{"compound": "adsorbate-free Mo(110)", "system": "surface Mo atom (bonded to 10 Mo, and to Br of the adsorbate; level with the adsorbate-free surface's top heavy atom; one of 4 alike) beside reacted TiBr4 (split into Br2Ti (on Mo) and 2 × Br (on Mo)), at a coverage of 0.89/nm²", "method": "r2SCAN on r2SCAN+rVV10 geometries", "remark": "other products may be lower", "ground-state Bader charge of Mo [e]": 0.10, "Bader charge on core-ionised Mo, counting the hole's positive charge [e]": -0.34}
{"compound": "rock salt ZnO with Li on 8.33% of the cation sites and Al on 8.33% of the cation sites", "system": "stress-free, one quasi-random Zn40Li4Al4O48 cell", "method": "r2SCAN+rVV10", "mean Bader charge on Zn atoms [e]": 1.33, "mean Bader charge on Al atoms [e]": 2.58, "mean Bader charge on Li atoms [e]": 0.90, "mean Bader charge on O atoms [e]": -1.40}
{"compound": "hexagonal BN", "system": "N_B–Hᵢ pair, at the measured lattice, charge 0, Cs symmetry, atom: the defect's H, with 1 N as neighbours", "method": "r2SCAN meta-GGA", "H...N separation to the closest acceptor toward which the N-H bond is directed [Å]": 2.01, "D···A distance (N–H···N, nearest acceptor faced by the bond) [Å]": 2.4, "∠N–H···N (nearest acceptor faced by N–H) [degrees]": 100}
{"compound": "Si3Ge (P-4m2) with Tl on 4.17% of the Si sites (1.5×10²¹ cm⁻³)", "system": "ordered alloy, periodic array of neutral dopants, site beside 2 Si and 2 Ge, at the undoped r2SCAN lattice, site symmetry mm2, no spin-orbit coupling", "method": "HSE06 on r2SCAN geometries", "remark": "not checked against measurements; another form is close in energy, and other methods may prefer it; the band is ill-defined at some k-points; the mass is rough, as the band is strongly mixed", "carrier group velocity at the Fermi surface divided by that of the pristine host band, corrected for the array's zone folding": 0.98}
{"compound": "C-type Y₂O₃", "system": "Bi_Y defect, Y site with 6 O ligands, mean bond length 2.28 Å, net spin moment 1 μB when the charge is +1 and 0 μB when it is 0", "method": "r2SCAN meta-GGA", "remark": "one charge is never the lowest (negative U)", "configuration-coordinate difference ΔQ between the q = +1 and q = 0 equilibrium geometries [amu^½ Å]": 1.41, "max. atomic displacement, +1/0 [Å]": 0.11}
{"compound": "diffusion of oxygen along the Σ5 (210)[001] symmetrical tilt grain boundary in body-centered cubic niobium", "method": "r2SCAN meta-GGA", "remark": "this method missed its lab check", "interstitial O migration energy along [001] [eV]": 1.09, "interstitial O migration energy along [1-20] [eV]": 1.54}
{"compound": "0.25 ML O(fcc)/Ir(111)-(2×2)", "system": "surface Ir atom (bonded to 9 Ir, and to Br and Ti of the adsorbate; 1.2 Å below the adsorbate-free surface's top heavy atom) beside intact adsorbed TiBr4, at a coverage of 0.98/nm²", "method": "r2SCAN ΔSCF on r2SCAN+rVV10 geometries", "remark": "its lab check passed, but had no case like this; at best metastable, as a reacted form is lower; a bond of the surface opens", "Ir 4f7/2 core-level binding energy relative to E_F (calibrated against one experimental peak) [eV]": 60.53, "XPS chemical shift of Ir 4f7/2 from the substrate component [eV]": -0.28, "initial-state term of ΔE_B(Ir 4f7/2) relative to the substrate line [eV]": -0.30, "Ir 4f7/2 XPS shift due to final-state effects, measured from the substrate's own peak [eV]": 0.02}
{"compound": "monoclinic Ga₂O₃", "system": "In_Ga–Gaᵢ pair, minimum-energy configuration at every charge state", "method": "r2SCAN meta-GGA", "remark": "not checked against measurements", "(+3/+1) charge transition level above the VBM [eV]": 2.65, "dε(+3/+1)/dP, referenced to the VBM [meV/GPa]": 31, "∂(E_CBM − ε(+3/+1))/∂P [meV/GPa]": 14}
{"compound": "Te-site-doped 2H-MoTe₂ (P63/mmc) with an atomic ratio I/(Te + I) of 2.08% (5.4×10²⁰ cm⁻³)", "system": "layered bulk crystal, periodic neutral dopants, pristine r2SCAN+rVV10 cell, no SOC", "method": "LAK on r2SCAN+rVV10 geometries", "remark": "the same calculation in HSE06 missed its lab check; the sampled k-points may miss some valleys", "optical mass m_opt with the donors replaced by host atoms and jellium at the same free-electron count [m_e]": 0.600, "bare plasma energy of the jellium-doped host at the same electron density [eV]": 1.11}
{"compound": "hydroxylated m-HfO₂(-111) with 2.3 terminal and 2.3 bridging OH groups per nm²", "system": "band of the symmetric C-H stretch of CH2 bonded to C and Si (one mode per cell) at the reacting site after the step O-H* + Si(nPr)Cl3 → O-Si(nPr)Cl2* + HCl, lateral cell size 1.3 nm²", "method": "DFT (PBEsol)", "remark": "such values missed their lab check in r2SCAN+rVV10; the product may have lower forms", "harm. freq. [cm⁻¹]": 2932}
{"compound": "Os", "space_group": "#194", "system": "interstitial C (Cᵢ) diffusion, in the (001) plane, where transport is slowest", "method": "r2SCAN+rVV10 + harmonic transition-state theory on rescaled r2SCAN geometries and vibrations", "remark": "the same calculation in r2SCAN missed its lab check on diffusivities", "log10 of the diffusion coefficient in m²/s at 100 °C": -28.9, "log10 of the diffusion coefficient in m²/s at 400 °C": -18.7, "log10 of the diffusion coefficient in m²/s at 800 °C": -14.0, "activation energy for diffusion from the Arrhenius slope at 400 °C [eV]": 1.69, "log₁₀[D₀/(m² s⁻¹)] at 400 °C": -6.1}
{"compound": "reaction Ni(acac)2* → Ni(acac)* + acac* on Al/Ni-terminated NiAl(110) precovered with 4.9 C2H5 per nm²", "system": "1.64 nm² cell, acac: acetylacetonate", "method": "rev-vdW-DF2", "remark": "the layer rearranges into a higher form than its reference, and a lower one may exist; getting through the layer probably has a higher barrier; DFT didn't follow the whole path", "r(Ni···O) of the scissile bond in the transition structure [Å]": 2.01, "absolute value of the transition-state imaginary frequency, frozen slab [cm⁻¹]": 84, "Bader charge on the adsorbate in the transition state (net) [e]": -1.23, "ΔE_ZPE‡ for the forward reaction [eV]": -0.07}
{"compound": "4L GaSe (AbbA/CaaC/AccA/CaaC)", "system": "stacking notation starts at the bottom, capitals mark anions", "method": "DFT-LDA", "remark": "not checked against measurements", "in-plane lattice constant held at the single-layer value [Å]": 3.706, "electrostatic potential difference (vacuum above minus vacuum below) [mV]": 30.1, "OOP 2D polarization (positive when pointing up) [pC/m]": 0.267}
{"compound": "TiSi", "space_group": "Pnma", "system": "He trapped at a vacancy of Si", "method": "RPBE on rescaled r2SCAN geometries", "remark": "not checked against measurements", "log10 of the vacancy-to-host-atom ratio at which half of the helium is trapped at 100 °C": -37.2, "log10 of the vacancy-to-host-atom ratio at which half of the helium is trapped at 400 °C": -20.7, "log10 of the vacancy-to-host-atom ratio at which half of the helium is trapped at 800 °C": -13.1}
{"compound": "Ni4 cluster adsorbed on monolayer MoTe₂", "system": "lowest-energy 2D structure, lying flat", "method": "r2SCAN+rVV10", "remark": "an atom lies within the surface; the flat form isn't level", "minimum Ni–Ni distance within the cluster [Å]": 2.49, "shortest adsorbate–Mo(surface) distance [Å]": 2.28, "total Bader charge of the cluster [e]": -0.95, "cluster-projected net spin moment, Hirshfeld scheme [Bohr magnetons]": 0.0, "binding energy of the cluster to the surface, relative to the free cluster in the same frozen geometry (positive if bound) [eV]": 9.84}
{"compound": "amorphous GaZnO_x (Ga/Zn = 2/1)", "system": "Ga atom (with a share of the trapped electrons; neighbours O at 1.90, 1.92 and 1.93 Å; nearest metal Ga at 2.42 Å; 1.61 Å from the defect) at an O vacancy with one H 3.6 Å away (charge -1; as H on metal; the missing O was bonded to 2 Ga and 1 Zn; the metals nearest to the vacant site are Ga at 1.5 Å, Ga at 1.6 Å, Zn at 2.1 Å, Ga at 3.2 Å and Ga at 3.2 Å)", "method": "LAK on r2SCAN geometries", "remark": "such values missed their lab check; a learned potential made the glass; metals trap two of the electrons; includes a lasting rearrangement of the glass", "⁷¹Ga QCC (C_Q) [MHz]": -25.3, "EFG asymmetry parameter η": 0.48}
{"compound": "TaP", "space_group": "I41md", "system": "free-standing 1.14 nm thick (001) film, 8 atomic layers, unlike faces with the top one Ta-terminated, with 9 Cl atoms/nm² adsorbed in an ordered layer on the top face, 300 K, current along the less conductive in-plane <100> axis", "method": "RPBE on rescaled r2SCAN geometries", "remark": "not checked against measurements", "width-normalised Sharvin conductance G_Sh/W [G₀/nm]": 3.44, "Sharvin conductance per unit area [×10¹⁵ S/m²]": 0.232, "ballistic conductance per unit area normalised by its bulk value": 4.61, "relative conductivity σ/σ_bulk (constant-τ approximation, same τ for both)": 2.99}
{"compound": "adsorbate-free cubic-phase TaN(100) with structural distortion", "system": "surface Ta atom (bonded to 5 N, and to O of the adsorbate; 0.1 Å below the adsorbate-free surface's top heavy atom; one of 4 alike) beside intact adsorbed RuO4, at a coverage of 0.65/nm²", "method": "RPBE ΔSCF on r2SCAN+rVV10 geometries", "remark": "its lab check passed, but had no case like this; the thin slab distorts; the surface is metastable, as it has a lower form; partly dissociated, with a bond stretched by over 18%; may be in another magnetic state; the slab is probably too thin, so it may be 0.4 eV off; a bond of the surface opens", "XPS chemical shift of Ta 4f7/2 from the substrate component [eV]": 0.34}
{"compound": "AlN(0001), with OH on three in four of the top Al atoms and H2O on the rest", "system": "etch step *Al + *OH + HCl(g) + H2O(g) → *Al-Cl + H2O(g) + H2O(g) (HCl turning OH into H2O, with H2O as the proton's relay), 1.00 nm² cell", "method": "r2SCAN+rVV10", "remark": "not checked against measurements; a higher saddle may lie on the way; a lower path may exist; other bonds change too; the polar slab has an unscreened field; the saddle covers only a later part of the step; the surface is metastable, as it has a lower form", "activation energy E_a referenced to the path's starting point [eV]": 0.63, "transition-state energy relative to the separated reactants [eV]": -0.92}
{"compound": "N_O point defect close to the interface of amorphous Al₂O₃ on amorphous InGaZn₄O₇", "system": "site with 1 Ga, 1 In and 2 Zn neighbors in amorphous InGaZn₄O₇, 6.4 Å away from interface 1", "method": "HISS", "remark": "one site in one model; a nearby site is lower; a lower state of another sort isn't counted; includes a wider rearrangement of the stack; not converged with the cell's size; the same calculation in HSE06 missed its lab check", "E_t − E_v (+5/+2), a-InGaZn₄O₇ [eV]": 1.76}
{"compound": "a-InGaZnO (In:Ga:Zn = 3:1:1)", "system": "O atom (neighbours Ga at 1.92 Å (which has 5 O), In at 2.10 Å (5 O), In at 2.15 Å (6 O); 2.5 Å from the defect) at an O vacancy holding one H (charge -1; as H on metal; the missing O was bonded to 2 In and 1 Ga; nearest metals In at 2.0 Å, Ga at 2.2 Å, In at 2.3 Å, In at 3.4 Å and Ga at 3.6 Å)", "method": "r2SCAN meta-GGA", "remark": "such values missed their lab check; a learned potential made the glass; metals trap two of the electrons, and in HSE06 such forms are almost never as stable as charge +1", "¹⁷O quadrupolar coupling constant C_Q [MHz]": 3.96, "EFG asymmetry parameter η": 0.15}
{"compound": "6-atom niobium nucleus on α-cristobalite SiO₂(101) bearing 4.9 single (non-geminal) silanols per nm²", "system": "lowest-energy 2D structure, lying flat", "method": "r2SCAN+rVV10", "remark": "the flat form isn't level", "minimum Nb–Nb distance within the cluster [Å]": 2.19, "shortest adsorbate–O(surface) distance [Å]": 2.17, "total Bader charge of the cluster [e]": 1.30, "cluster-projected net spin moment, Hirshfeld scheme [Bohr magnetons]": 0.2, "binding energy of the cluster to the surface, relative to the free cluster in the same frozen geometry (positive if bound) [eV]": 2.92}
{"compound": "ZrN", "space_group": "Fm-3m", "system": "under a constant hydrostatic tension of 2 GPa, in tension along [111], other stresses relaxed, stress and strain counted from the hydrostatic state", "method": "RPBE", "remark": "past the first instability in r2SCAN", "true tensile stress σ at ε = 20% [GPa]": 53.7, "true tensile stress σ at ε = 22.5% [GPa]": 58.9, "true tensile stress σ at ε = 25% [GPa]": 63.5, "true tensile stress σ at ε = 27.5% [GPa]": 67.7, "true tensile stress σ at ε = 30% [GPa]": 71.1, "true tensile stress σ at ε = 32.5% [GPa]": 74.1}
{"compound": "amorphous InZnO_x (In/Zn = 5/1)", "system": "O atom (bonded to 2 In and 2 Zn; 3.44 Å from the defect) at an O vacancy holding one H (charge +1; as H on metal; the missing O was bonded to 2 In and 2 Zn; nearest metals Zn at 1.9 Å, In at 2.2 Å, In at 2.3 Å, Zn at 2.7 Å and In at 3.8 Å)", "method": "HSE06 on r2SCAN geometries", "remark": "such values missed their lab check; a learned potential made the glass", "¹⁷O quadrupolar coupling constant C_Q [MHz]": 2.85}